Simulation summary

Task: estimate the r2SCAN+rVV10//rev-vdW-DF2 result for solid Ga(hmds)2(C7H13N)H (C7H13N has SMILES C1CN2CCC1CC2) (molecular crystal, space group P-1, 2 formula units per primitive cell) (remark: the same calculation in rev-vdW-DF2 missed its lab check on differences between like compounds).
Answer: electronic energy change on sublimation (no vibrational terms) 146.9 kJ mol⁻¹ and heat of sublimation at 298 K (approximated as static energy − 2RT) 141.9 kJ mol⁻¹

Task: estimate the r2SCAN on r2SCAN+rVV10 geometries result for the (11-20) 180° domain wall in wurtzite Al0.833Sc0.083Y0.083N (armchair inversion domain wall, one random 240-site supercell) (remark: not checked against measurements).
Answer: γDW 239 mJ/m² and average domain wall migration barrier per unit area for a one-step advance of a flat wall 237 mJ/m²

Task: estimate the r2SCAN meta-GGA result for an O atom (bonded to 1 Ga and 2 Zn; 3.88 Å from the defect) at an O vacancy holding two H (charge 0; as two H on metals; the missing O was bonded to 2 In and 1 Zn; nearest metals In at 2.0 Å, In at 2.4 Å, Zn at 3.2 Å, Ga at 3.3 Å and Ga at 3.6 Å) in amorphous-phase InGaZnO4 (remark: not checked against measurements; a learned potential made the glass; with the core hole its sign may differ).
Answer: initial-state oxygen 1s core-electron binding energy minus its mean value in the film without defects 0.40 eV and change in the atom's initial-state O 1s binding energy on introducing the defect 0.16 eV

Task: estimate the rev-vdW-DF2 result for the reaction chain-C6* → CCCCC* + C* on Al-terminated γ-TiAl(110) (chain-C6: a chain of bare carbon atoms) (remark: the surface itself rearranges; a much lower path may exist).
Answer: r‡(C–C), breaking bond 1.76 angstrom, imaginary frequency of the transition state (magnitude, rigid slab) 120 cm^-1 and zero-point energy contribution to the forward activation barrier -0.10 eV